First-principles data

r2SCAN gives rhombohedral Sc₄Y₃CaTe₈ (space group R3̄m) a shear modulus G of 29 GPa and a Young's modulus of elasticity of 76 GPa.

r2SCAN gives rhombohedral Y₆SbS₆ (space group R3̄) a shear modulus G of 47 GPa and a Young's modulus of elasticity of 116 GPa.

r2SCAN gives tetragonal La₄O₅Te (space group I4̄m2) a shear modulus G of 39 GPa and a Young's modulus of elasticity of 102 GPa.

LDA gives tetragonal Be₂Pt₂Y (space group I4/mmm) a shear modulus G of 83 GPa and a Young's modulus of elasticity of 209 GPa.

r2SCAN predicts that Mg2AlSiB4 (space group P-6m2) has a shear modulus G of 105 GPa and a Young's modulus of elasticity of 252 GPa.

r2SCAN+U predicts that triclinic WFe₃O₆ (space group P1) has a shear modulus G of 47 GPa and a Young's modulus of elasticity of 127 GPa.

r2SCAN predicts that orthorhombic HgTi₅B₈ (space group Pmmm) has a shear modulus G of 179 GPa and a Young's modulus of elasticity of 418 GPa.

r2SCAN predicts that tetragonal OsRuZrSi (space group P4/nmm) has a shear modulus G of 111 GPa and a Young's modulus of elasticity of 290 GPa.

r2SCAN gives monoclinic TaHf₃Sc₈N₁₂ (space group C2) a shear modulus G of 184 GPa and a Young's modulus of elasticity of 439 GPa.

r2SCAN gives tetragonal Ni₃Sb (space group I4/mmm) a shear modulus G of 79.9 GPa and a Young's modulus of elasticity of 209 GPa.

r2SCAN predicts that rhombohedral AlZnON (space group R3m) has a shear modulus G of 85 GPa and a Young's modulus of elasticity of 221 GPa.

r2SCAN+U predicts that CaV2O6 (space group C2/c) has a shear modulus G of 19 GPa and a Young's modulus of elasticity of 49 GPa.